Simulation summary

crystal & space group & case & method & remark & ¹⁴N NQCC [MHz] & net unpaired spin inside the atomic Voronoi polyhedron [electrons] \\
\hline
wurtzite AlN & - & Zn–Zn complex (Zn$_\text{Al}$–Zn$_\text{Al}$), charge 0, spin 1, about Cs symmetry, nucleus: N with 3 Al at 1.85 to 1.89 Å and 1 Zn at 1.97 Å, 3.24 Å from the atom with the most spin, mean of 2 alike & r²SCAN on HSE06 geometries & sensitive to the k-mesh & 1.02 & 0.068 \\
wurtzite GaN & P6$_{3}$mc, #186 & Fe–F complex (Fe$_\text{Ga}$–F$_\text{i}$), charge -1, spin 5/2, about Cs symmetry, nucleus: N with 3 Ga at 1.88 to 1.96 Å and 1 Fe at 2.06 Å, 2.06 Å from the atom with the most spin & r²SCAN on HSE06 geometries & - & -0.96 & 0.179 \\
BN & F$\bar{4}$3m, #216 & C–S complex (C$_\text{B}$–S$_\text{N}$), charge +1, spin 1/2, about C3v symmetry, nucleus: N with 4 B at 1.54 to 1.56 Å, 3.68 Å from the atom with the most spin, mean of 3 alike & r²SCAN on HSE06 geometries & - & -0.14 & 0.005 \\